Simulation summary

Within CHGNet 0.3.0 (machine-learned potential), Ta₂O₅ (tantalum(V) oxide) (Cmmm) (under +4.5% shear between [001] and [100]) is found to have a strain energy per atom of 4.116 meV atom⁻¹ and a shear stress component of 2.056 GPa.
B₂NAs (P4̄m2) (+1.6% uniaxial deformation along [001]) was studied in r2SCAN meta-GGA, where its strain energy per atom equals 3.103 meV atom⁻¹ and its uniaxial tensile stress (negative in compression) equals 6.723 GPa.
cubic cuprous nitride (+2.25% equibiaxial strain in (001), other strain components zero) was studied in PBEsol+D3(BJ), where its strain energy per atom equals 14.73 meV atom⁻¹ and its average in-plane stress (tensile positive) equals 7.792 GPa.
Within SevenNet-0 (machine-learned potential), Cs₃AgTe (P6₃/m) (-1% uniaxial deformation along [0001]) is found to have a strain energy per atom of 0.398 meV atom⁻¹ and a uniaxial tensile stress (negative in compression) of -0.252 GPa.